compound & space group & case & functional & calculated max. energy gap near E$_F$ [eV] & calculated HOMO-LUMO energy gap ΔE$_{HL}$ [eV] \\
\hline
TiYNO$_2$ & I2$_1$2$_1$2$_1$, #24 & As-for-N substitution ($\mathrm{As_{N}}$), site fraction 1/8 & DFT-PBEsol & 0.868 & 0.868 \\